[r²SCAN] ScPtGaAl [No. 12]: formation energy = -1.01 eV/atom
[r²SCAN] Y6AgIn5 [No. 65]: formation energy = -0.57 eV/atom
[r²SCAN] MnRh2Ir [No. 139]: formation energy = -0.24 eV/atom
[r2SCAN+rVV10] C18H14Cl2N2O2 [P-1]: formation energy = -0.14 eV/atom
[r2SCAN+rVV10] Bi2PdF8 [C2/m]: formation energy = -2.27 eV/atom
[r²SCAN] Fe3Rh4Zn [No. 47]: formation energy = -0.32 eV/atom
[r2SCAN+U+rVV10] Tl2CrSnBr6 [No. 2]: formation energy = -0.88 eV/atom
[r2SCAN+rVV10] Sr2MgBr6 [No. 14]: formation energy = -2.19 eV/atom
[r²SCAN] HfTaCAs [No. 187]: formation energy = -0.91 eV/atom
[r²SCAN] Y2Sc2Rh [No. 15]: formation energy = -0.36 eV/atom
[r²SCAN] TaNbMnRu [No. 99]: formation energy = -0.20 eV/atom
[r²SCAN] LiTaO2F2 [No. 14]: formation energy = -3.24 eV/atom
[r²SCAN] Ba2SrCu2HgO6 [P4/mmm]: formation energy = -1.86 eV/atom
[r2SCAN+rVV10] CeErTe3 [No. 63]: formation energy = -1.69 eV/atom
[r²SCAN] YMn6AlGe5 [No. 187]: formation energy = -0.30 eV/atom
[r²SCAN] NaCd2PuO6 [R3]: formation energy = -1.86 eV/atom